tetragonal NaKCl2 (sodium potassium chloride) (space group P4/mmm, No. 123), Se dopant on a Cl site (Se_Cl) (next to 2 K and 4 Na), 1-in-16 replacement / DFT (r2SCAN) / calculated widest gap near the Fermi level 3.357 eV / calculated gap between filled and empty levels 0.965 eV
monoclinic HfSnSe4 (hafnium tin selenide) (space group P2/m, No. 10) / PBE+D3(BJ) / density of states within about 0.2 eV of the Fermi level 0.224 states/eV per atom
monoclinic In2GaSe2S (space group Cm, No. 8), 2D sheet, 1L / MACE-MPA-0+D3(BJ) (machine-learned potential) / formation energy -0.5 eV per atom
trigonal Al2Cu intermetallic (space group P-3m1, No. 164), Co dopant on a Cu site (Co_Cu), 1-in-9 replacement / DFT (LDA) (remark: doubtful: it includes the strain energy of another functional's geometry) / substitution energy -0.4 eV
trigonal SnSSe (space group P3m1, No. 156), 2D sheet, 4L / PBE+D3(BJ) / mean distance to the nearest neighbour 2.642 Å / height between the outermost atoms 20.92 Å / mean spacing of the layers 5.965 Å
L12 AlFe3 / DFT (PBE) / magnetic moment 1.7 μB per atom; vs expt.: AlFe3 (Fm-3m): saturation moment per atom = 1.3 μB
PbFI, Bi dopant on a Pb site (Bi_Pb) in a sheet, in-plane biaxial strain ε = +1.5%, substitution fraction 1/8 / DFT (PBE) (remark: doubtful) / electron affinity 4.5 eV
cubic La2O3 / DFT (PBEsol) / calculated widest gap near the Fermi level 3.415 eV / calculated gap between filled and empty levels 3.415 eV; vs expt.: La2O3 (C-form, Ia-3): optical gap = 5.6 eV (film, onset of strong absorption, UV absorption edge)